Simulation summary

PtNa2O2(010) [Immm, orthorhombic], 4.6 Å film by PET-OMAD-S (machine-learned potential) => surface energy σ 0.63 J m-2
L12 Fe3Ge(111), 10.5 Å film by LDA (remark: doubtful: it includes the strain energy of another functional's geometry) => surface energy σ 2.05 J m-2
Pb3S2Se(100) [Imm2, orthorhombic], 8.6 Å film by PBE => surface energy σ 0.21 J m-2
AlGaIn3P5(010) [Imm2, orthorhombic], 8.1 Å film by rev-vdW-DF2 (remark: doubtful: it includes the strain energy of another functional's geometry) => surface energy σ 0.83 J m-2
NbHfO4(010) [Pmmn, orthorhombic], 5.4 Å film by LDA (remark: doubtful: it includes the strain energy of another functional's geometry) => surface energy σ 1.63 J m-2
h-Al2Ti(010), 12.1 Å film by WC (remark: doubtful: it includes the strain energy of another functional's geometry) => surface energy σ 1.72 J m-2
K2Te(111) [Fm-3m, cubic], 4.8 Å film by PBE => surface energy σ 0.14 J m-2
ScTaGaAl [Pmm2], (110) surface, 9.4 Å film by PBE (remark: doubtful: it includes the strain energy of another functional's geometry) => surface energy σ 1.34 J m-2